Computed values

When Zr3AlCN (P-3m1) is calculated with r²SCAN+SOC, the formation energy is -1.16 eV/atom. We ran N12 on Zr6C5 (C2/m) and found that its density of states within about 0.4 eV of the Fermi level is 0.274 states/eV per atom. We ran r2SCAN on Mg3Zn3S2Se4 (Cm) (+2% uniaxial strain along [010], other dimensions held) and found that its energy relative to the unstrained cell is 2.680 meV/atom and its uniaxial stress, positive in tension is 1.810 GPa. When Li2AlGaS3Se (P1) is calculated with rVV10, the formation energy is -1.22 eV/atom. We ran r²SCAN+D3(BJ) on Sn2TiS3Se3 (P3m1) and found that its lattice constant a is 3.663 Å, its lattice constant c is 18.07 Å, its density is 4.890 g/cm³ and its mean distance to the nearest neighbour is 2.571 Å. We ran PBEsol on Sc4GeSe2O (P2/m) (remark: without LO-TO splitting) and found that its highest zone-center phonon is 333 cm-1. We ran r2SCAN on MnCo2Sn3 (Cmmm) ((100)-plane biaxial strain: +2%) (remark: doubtful: the cells may be in different spin or electronic states, so their differences needn't come from the stated change; without LO-TO splitting) and found that its highest zone-center phonon is 244 cm-1. When GaAlB3N5 (R3m) (at 5 GPa) is calculated with PBEsol, the volume is 7.7 Å³/atom.